DFT results

monoclinic HfO2 (P21/c), Te on O's site, on the O site with 4 Hf neighbours at a mean 2.20 Å, net spin 1 μB at charge +5 and 0 μB at charge +4, in a metastable form at charge +4 | DFT-r2SCAN (remark: it has rearranged away from the named sites; one charge is never the lowest (negative U); an unsure charge correction) | ΔQ in the one-dimensional configuration coordinate diagram (+5/+4): 2.87 amu^½ Å | max. atomic displacement, +5/+4: 0.20 Å